Q: What does GGA-PBE give for TiMoN2 in No. 194 ((0001) in-plane biaxial strain of -2%)?
A: The theoretical band-gap energy is 0.0 eV.

Task: estimate the rev-vdW-DF2 result for GeSn3O4 in No. 8.
Answer: hole effective mass (harmonic mean over directions) 0.949 m0

Task: estimate the DFT-LDA result for NiO in No. 131 (+2% strain along [100], no Poisson relaxation).
Answer: E(ε) − E(0) 3.676 meV per atom and tension-positive uniaxial stress 6.266 GPa

Q: What does HSE03 give for ZnCd3Te4 in P-43m (-3.6% uniaxial strain along [110], other dimensions held)?
A: The theoretical band-gap energy is 1.7 eV.

Task: estimate the GGA-PBEsol result for NbZrO4 in No. 31.
Answer: density of states within about 0.4 eV of the Fermi energy 0.391 states/eV per atom

Task: estimate the GGA-PBE result for Sn3Ge5 in No. 215.
Answer: density of states at the Fermi level 0.048 states/eV per atom

Task: estimate the PBE+U result for La4Mn3O10 in No. 139.
Answer: maximum atom-resolved spin moment 4.220 μB

Task: estimate the GGA-PBEsol result for CaGa2PbO6 in R-3 (at 3 GPa) (remark: doubtful).
Answer: hole effective mass (harmonic mean over directions) 2.304 m0

Q: What does GGA-PBEsol give for SiSn in Cm?
A: The atomic volume is 27 Å^3/atom.

Task: estimate the GGA-PBE result for Y2C2N4O in No. 15 ((001) in-plane biaxial strain of +1%).
Answer: distance from carbon to the furthest atom in its first coordination sphere 1.240 Å and perpendicular strain ε_⊥ along the (001) normal -0.696 %

Task: estimate the GGA-PBEsol result for In2GaAlSb4 in No. 160 ((0001) in-plane biaxial strain of +3%).
Answer: atomic volume 33 Å^3/atom

Task: estimate the GGA-PBEsol result for Al3As2Sb in No. 156 (uniaxial strain ∥ [1-100]: -1.5%).
Answer: theoretical band-gap energy 0.3 eV